MgLi<sub>2</sub>Br<sub>2</sub>Cl<sub>2</sub> [Cmmm] by r²SCAN+D3(BJ)-ATM -> highest Γ-point phonon frequency of the simulation cell 358.9 1/cm
HfNb2N [P4/nmm] by r2SCAN meta-GGA -> ρ<sub>ph</sub>(300 K) in the ab plane 34.26 uOhm cm, c-axis electron-phonon resistivity at 300 K 57.09 uOhm cm, electron-phonon interaction constant lambda 0.712, mean free path of electrons at 300 K 3.392 nm
Be4Se3O [P-43m] by r2SCAN meta-GGA -> calculated minimum direct energy gap 2.184 eV
Ta3Pd [Pm-3n] by DFT-LDA -> density of electronic states g(E) within roughly 0.2 eV on either side of the Fermi level 1.036 states/eV per atom